Simulation summary

DFT-r2SCAN gives the calcium lanthanum platinum boride CaLaPt8B2 (P6/mmm) a net magnetic moment of 0.00 μB/atom.
DFT-r2SCAN gives gamma-indium(III) selenide (P6_1) a shear modulus of 13 GPa and a Young's modulus of 33 GPa.